| compound | symmetry | system | method | remark | result |
|---|---|---|---|---|---|
| Ti6Ga2C | P4/mmm, #123 | - | DFT-PBEsol | - | electronic DOS in a window of about ±0.2 eV centered on the Fermi energy 1.022 states/eV per atom; polycrystalline shear modulus in the Voigt-Reuss-Hill approximation 81.62 GPa; Young's modulus (Voigt–Reuss–Hill average) 205.4 GPa; c11 268.5 GPa; c12 81.70 GPa; c13 95.64 GPa |
| Ta2W3Ti2 | R-3m, #166 | - | OFR2 | - | electronic DOS in a window of about ±0.2 eV centered on the Fermi energy 1.185 states/eV per atom |
| YMn2Ga2 | I4/mmm, #139 | - | DFT (LDA) | not the ground state | electronic DOS in a window of about ±0.2 eV centered on the Fermi energy 0.872 states/eV per atom; spin polarization around the Fermi energy -2.78 %; largest on-site spin moment 2.031 Bohr magnetons; magnetocrystalline anisotropy K per atom (K > 0 for an easy axis) 0.141 meV atom⁻¹; volumetric magnetocrystalline anisotropy Kmc (positive for easy axis, negative for easy plane) 1.426 MJ/m³; local orbital moment on the most magnetic species 0.027 Bohr magnetons |
| Mo2SnB | R3m, #160 | lattice parameters set to Mo2SnC values | DFT-PBEsol | - | electronic DOS in a window of about ±0.2 eV centered on the Fermi energy 0.646 states/eV per atom; mean carrier speed at the Fermi energy 3.905 10⁵ m/s |
| Mg2TiPb | P4/mmm, #123 | - | PBEsol+SOC | - | electronic DOS in a window of about ±0.2 eV centered on the Fermi energy 0.662 states/eV per atom; mean carrier speed at the Fermi energy 3.564 10⁵ m/s |
| Mg7Tl | P-6m2 | - | SCAN | - | electronic DOS in a window of about ±0.2 eV centered on the Fermi energy 0.391 states/eV per atom |
| NbCo2Si | Fm-3m, #225 | - | DFT-HSE06 | - | electronic DOS in a window of about ±0.2 eV centered on the Fermi energy 0.220 states/eV per atom; spin polarization around the Fermi energy 86.33 %; largest on-site spin moment 1.536 Bohr magnetons |
| Nb4B2PtSe | P-6m2, #187 | - | optB86b-vdW | - | electronic DOS in a window of about ±0.2 eV centered on the Fermi energy 0.476 states/eV per atom |
| TiNi3SiGe | P-6m2 | - | DFT (LDA) | - | electronic DOS in a window of about ±0.2 eV centered on the Fermi energy 0.723 states/eV per atom |
| Fe4Al | I4/m, #87 | - | DFT-r2SCAN | - | electronic DOS in a window of about ±0.2 eV centered on the Fermi energy 0.590 states/eV per atom; spin polarization around the Fermi energy -44.89 %; largest on-site spin moment 2.682 Bohr magnetons |
| Na2ScTiO4 | P2/m | +2.4% biaxial strain in the (001) plane | DFT-PBEsol | - | electronic DOS in a window of about ±0.2 eV centered on the Fermi energy 0.387 states/eV per atom; spin polarization around the Fermi energy 90.75 %; largest on-site spin moment 0.760 Bohr magnetons; strain energy per atom 10.90 meV atom⁻¹; mean in-plane stress σ∥ (positive = tensile) 6.559 GPa |
| Al5SiTe4 | I4/m, #87 | lattice parameters set to Sc5SiTe4 values | DFT-PBEsol | - | electronic DOS in a window of about ±0.2 eV centered on the Fermi energy 0.289 states/eV per atom |